* bare amorphous Al2O3, reaction Al* + 3 HCl(g) + 2 CO(g) → Al vacancy holding 3 H + AlCl3(CO)2(g) at a top Al atom (originally bonded to 3 O), 1.11 nm² cell: rev-vdW-DF2//r²SCAN+rVV10 (remark: not checked against measurements; one patch of a glass that a learned potential made) net reaction energy per atom removed -2.75 eV
* 5-fold site of α-AlF$_{3}$(01-12), reaction Al* + 3 F* + Al(CH3)3(g) → Al vacancy + AlF2(CH3)(g) + AlF(CH3)2(g) at a top Al atom (originally bonded to 5 F), 1.92 nm² surface cell: r²SCAN+rVV10 (remark: this method missed its lab check on which materials etch) net reaction energy per atom removed 5.29 eV
* HfF$_{4}$(100) surface, reaction Hf* + 4 F* + 2 CH3OH(g) → Hf vacancy + HfF2(OCH3)2(g) + 2 HF(g) at a top Hf atom (originally bonded to 6 F), 1.52 nm² surface cell: RPBE//r²SCAN+rVV10 (remark: r2SCAN+rVV10 missed its lab check on which materials etch) net reaction energy per atom removed 1.72 eV
* fluorinated wurtzite ZnO(10-10), with 11.9 F per nm², reaction Zn* + 2 F* + 2 SiI4(g) → Zn vacancy + ZnI2(g) + 2 SiFI3(g) at a top Zn atom (originally bonded to 4 F and 1 O), 1.34 nm² cell: HSE06-D3(BJ)//r²SCAN+rVV10 (remark: r2SCAN+rVV10 missed its lab check on which materials etch; the surface is metastable, as it has a lower form) net reaction energy per atom removed -0.21 eV
* F-terminated m-HfO$_{2}$(-111) (18.3 F nm⁻²), reaction Hf* + 4 F* + SiCl4(g) → Hf vacancy + HfF3Cl(g) + SiFCl3(g) at a top Hf atom (originally bonded to already come out onto the surface, 6.3 Å from its site, and has 6 F), reconstructed surface, 1.31 nm² cell: r²SCAN+rVV10 (remark: this method missed its lab check on which materials etch; the surface has many rebuilt forms, and lower ones may exist; the surface is metastable, as it has a lower form) net reaction energy per atom removed 2.49 eV